According to EAM (force field), Au7Ni (No. 139) (remark: doubtful) has a Hill shear modulus of 33.39 GPa, a modulus of elasticity (Hill average) of 93.99 GPa, an elastic stiffness coefficient c11 of 193.3 GPa, an elastic stiffness coefficient c12 of 157.2 GPa, an elastic stiffness coefficient c44 of 50.30 GPa and a maximum phonon frequency at Γ (simulation cell) of 136.7 cm⁻¹.

According to PET-MAD-S 1.6 (machine-learned potential), In6PAs2Sb3 (No. 1) has a Hill shear modulus of 22.84 GPa, a modulus of elasticity (Hill average) of 59.42 GPa, a Poisson's ratio νH in the Hill approximation of 0.301, a theoretical Vickers hardness (Hv, empirical model) of 3.449 GPa, a vL (polycrystal) of 3.817 km s⁻¹ and a transverse acoustic velocity vT in polycrystalline form of 2.037 km s⁻¹.

According to PET-MAD-S 1.6 (machine-learned potential), B7P2AsSb4 (R3m) has a Hill shear modulus of 99.42 GPa, a modulus of elasticity (Hill average) of 235.7 GPa, an elastic stiffness coefficient c11 of 263.8 GPa, an elastic stiffness coefficient c12 of 63.52 GPa, an elastic stiffness coefficient c13 of 40.59 GPa and an elastic stiffness coefficient c33 of 308.1 GPa.

According to SevenNet-l3i5 (machine-learned potential), AuAg3LaSi2 (No. 38) has a Hill shear modulus of 24.22 GPa, a modulus of elasticity (Hill average) of 66.70 GPa, a Poisson's ratio νH in the Hill approximation of 0.377, a vL (polycrystal) of 3.759 km s⁻¹, a transverse acoustic velocity vT in polycrystalline form of 1.672 km s⁻¹ and a Debye temperature from elastic wave velocities of 208.4 K.